| Crystal | Symmetry | Case | measured | Functional | Remark | CBM depth below vacuum [eV] |
|---|---|---|---|---|---|---|
| double perovskite Ba₂TmNbO₆ | - | (110) face, terminated by 2 O over Ba₂TmNbO₂, from the bulk band edges | - | DFT-HSE06 | 4f levels left out | 2.22 |
| spinel Cu₂GeO₄ | I4₁/amd, no. 141 | (001) face, terminated by a half layer of Cu over 2 O, from the bulk band edges | - | DFT-HSE06 | - | 5.94 |
| Sr₂NiTeO₆ | Fm3̄m, no. 225 | (100) face, terminated by a half layer of Sr₂O₂ over NiTeO₄, Sr₂O₂ and NiTeO₄, from the bulk band edges | - | DFT-HSE06 | - | 1.30 |
| CuCd₂InS₄ | I4̄2m, no. 121 | (001) face, terminated by a half layer of Cd over 2 S, from the bulk band edges | - | DFT-r2SCAN | - | 4.14 |
| BaBPO₅ | P3₂21, no. 154 | (213̄0) face, terminated by O over a half layer of O, BaP (out of Ba₂BP₂O₂), O (out of 3 O), O (out of BO₂), O, a half layer of O, BaBP (out of Ba₂BP₂O₂), BO₂, O, 3 O, O, BO (out of BO₂) and BaP, from the bulk band edges | - | DFT-HSE06 | - | 0.32 |
| orthorhombic Y₂W₃O₁₂ | - | (100) face, terminated by O over O and WO, from the bulk band edges | - | DFT-r2SCAN | - | 3.39 |
| Cd₂Zn₂TeSe₃ | C2, no. 5 | (301̄) face, terminated by Cd₂Zn₂TeSe₃ over Cd₂Zn₂TeSe₃, from the bulk band edges | - | DFT-HSE06 | - | 4.27 |
| SrVN2 | P21/c | (110) surface, ending in half a plane of V2N4 over SrV, from the bulk band edges | - | DFT-r2SCAN | - | 2.80 |
| K₃AuO | Pm3̄m, no. 221 | (210) face, terminated by a half layer of KAu over K₂O, from the bulk band edges | - | DFT-HSE06 | - | 1.69 |
| BaNbF₇ | P2₁/m, no. 11 | (101̄) face, terminated by F over 2 F, F, Nb, Ba and 2 F, from the bulk band edges | - | DFT-r2SCAN | - | 4.22 |
| Ag2CdSiTeS3 | Cm | (110) surface, ending in half a plane of Cd over S, from the bulk band edges | - | DFT-HSE06 | - | 4.36 |
| In2AsP | P-4m2 | (112) surface, ending in In2AsP over In2AsP, from the bulk band edges | - | r²SCAN+rVV10 | - | 4.65 |
| Ca₃InP₃ | Pnma, no. 62 | (100) face, terminated by a half layer of P over Ca, Ca, P, Ca, InP, InP, Ca, P, Ca, Ca and 2 P, from the bulk band edges | - | DFT-r2SCAN | - | 2.30 |
| MgP₂ | P4₃2₁2, no. 96 | (001) face, terminated by Mg over P, from the bulk band edges | - | DFT-r2SCAN | - | 3.11 |
| LiCuVO4 | Imma | (001) surface, ending in half a plane of Li over 2 O, from the bulk band edges | - | DFT-r2SCAN | - | 5.46 |
| SrGaGeH | P3m1, no. 156 | (101̄0) face, terminated by Sr over Ge, from the bulk band edges | - | DFT-r2SCAN | - | 1.31 |
| K3Ta2AsS11 | Cc | (010) surface, ending in half a plane of K over S, half a plane of K and S, from the bulk band edges | - | DFT-r2SCAN | - | 2.43 |
| Li₂O | Pnma, no. 62 | (001) face, terminated by Li over O, from the bulk band edges | - | DFT-r2SCAN | - | -2.67 |
| Cu₂HgSiTe₃Se | Cm, no. 8 | (110) face, terminated by a half layer of Hg over Te, Cu and Se, from the bulk band edges | - | DFT-HSE06 | - | 4.09 |
| Sc₃WO₇ | C222₁, no. 20 | (001) face, terminated by 2 O over ScW, from the bulk band edges | - | DFT-HSE06 | - | 3.53 |
| C15H15Cl5Cu5N3S3 | Cm | (010) surface, ending in H over H, CN, C2H2 and Cl, from the bulk band edges | - | r²SCAN+rVV10 | - | 1.58 |
| rutile ZnF₂ | P4₂/mnm, no. 136 | (100) face, terminated by F over Zn, from the bulk band edges | - | DFT-r2SCAN | - | 4.83 |
| Ag₂AlBO₄ | I4̄, no. 82 | (101) face, terminated by Ag over O, from the bulk band edges | - | DFT-r2SCAN | - | 3.94 |
| C₂₂H₂₄CuN₄O₄ | P1̄, no. 2 | (111̄) face, terminated by O (out of CONH) over a half layer of C₂O₂H₄, 2 C, CH₃, CNH (out of CONH) and CH, from the bulk band edges | - | r²SCAN+rVV10 | - | 4.53 |
| K₂HgCl₄·H₂O | Pbam, no. 55 | (001) face, terminated by HgO over 2 Cl, from the bulk band edges | - | DFT-HSE06 | - | 4.14 |
| NaAl₅Ti₂O₁₂ | Pbam, no. 55 | (010) face, terminated by a half layer of NaAl over O, from the bulk band edges | - | DFT-HSE06 | - | 2.40 |
| hexagonal WSi₂ | - | (101̄1) face, terminated by a half layer of Si over Si, from the bulk band edges | - | DFT-HSE06 | - | 3.90 |
| BaSrCa₂Se₄ | P2/m, no. 10 | (111) face, terminated by BaSrCa₂Se₄ over BaSrCa₂Se₄, from the bulk band edges | - | DFT-HSE06 | - | 2.15 |
| La₂HfSe₅ | Pnma, no. 62 | (100) face, terminated by Se over Se and 2 La, from the bulk band edges | - | DFT-r2SCAN | - | 3.37 |
| NaAuS4O14 | P21/c | (10-1) surface, ending in half a plane of O over O, S, 2 O, half a plane of O, S, half a plane of O, O, O, NaAu, O, S, O, O, 2 O, half a plane of O and S, from the bulk band edges | - | DFT-r2SCAN | - | 6.84 |
| 33R-SiC | - | (011̄2) face, terminated by C over Si, C, Si (out of SiC) and C, from the bulk band edges | SiC (4H, P63mc): electron affinity = 3.2 eV | DFT-r2SCAN | - | 3.88 |
| Cu₂MgSiSeS₃ | Cm, no. 8 | (112̄) face, terminated by Cu over S, from the bulk band edges | - | DFT-r2SCAN | - | 3.29 |